{"formula": "V_O with added Cl near the a-SiO2/a-InGaZnO4 interface", "case": "z = 3.3 Å into amorphous InGaZnO4, with z = 0 at interface 1", "xc": "r²SCAN", "remark": "one site in one model; includes a wider rearrangement of the stack; a lower structure may be missing; not checked against measurements", "binding energy (positive if bound) relative to a free Cl atom (Fermi level at the VBM of amorphous InGaZnO4) [eV]": 0.38, "binding energy (positive if bound) relative to a free Cl atom (Fermi level at mid-gap of amorphous InGaZnO4) [eV]": 1.14, "binding energy (positive if bound) relative to a free Cl atom (Fermi level at the CBM of amorphous InGaZnO4) [eV]": 1.89}
{"formula": "near-interfacial (V_O + Cl) defect in the a-Al2O3/bixbyite In2O3(001) heterostructure", "case": "z = 0.1 Å into amorphous Al2O3, with z = 0 at interface 1", "xc": "r²SCAN", "remark": "one site in one model; a nearby site is lower; a lower state of another sort isn't counted; a lower structure may be missing; not checked against measurements", "binding energy (positive if bound) relative to a free Cl atom (Fermi level at the VBM of bixbyite In2O3) [eV]": 0.36, "binding energy (positive if bound) relative to a free Cl atom (Fermi level at mid-gap of bixbyite In2O3) [eV]": 1.20, "binding energy (positive if bound) relative to a free Cl atom (Fermi level at the CBM of bixbyite In2O3) [eV]": 2.03}
{"formula": "near-interfacial Si DB (three back bonds to O) with added Cl in a stack of SiO2 on {0001}-oriented 4H-SiC", "case": "4.6 Å into the amorphous SiO2 from interface 1, the Si face (0001) of 4H-SiC against SiO2", "xc": "HSE06", "remark": "one site in one model; the site was built around H, so may be tight; a lower structure may be missing; not checked against measurements", "binding energy (positive if bound) relative to a free Cl atom (charge 0 before and after) [eV]": 4.64, "binding energy (positive if bound) relative to a free Cl atom (Fermi level at the VBM of 4H-SiC) [eV]": 2.58, "binding energy (positive if bound) relative to a free Cl atom (Fermi level at mid-gap of 4H-SiC) [eV]": 4.14, "binding energy (positive if bound) relative to a free Cl atom (Fermi level at the CBM of 4H-SiC) [eV]": 4.61}
{"formula": "a Si dangling bond (backed by one Ge, one O and one Si) with added Cl near the interface of HfO2/SiO2 on Si0.5Ge0.5(001) strained to Si", "case": "0.6 Å into the Si0.5Ge0.5 from interface 1, the upper (001) face of Si0.5Ge0.5 against SiO2", "xc": "r²SCAN", "remark": "one site in one model; the site was built around H, so may be tight; a lower structure may be missing; not checked against measurements", "binding energy (positive if bound) relative to a free Cl atom (charge 0 before and after) [eV]": 3.97, "binding energy (positive if bound) relative to a free Cl atom (Fermi level at the VBM of Si0.5Ge0.5) [eV]": 3.97, "binding energy (positive if bound) relative to a free Cl atom (Fermi level at mid-gap of Si0.5Ge0.5) [eV]": 3.97, "binding energy (positive if bound) relative to a free Cl atom (Fermi level at the CBM of Si0.5Ge0.5) [eV]": 3.97}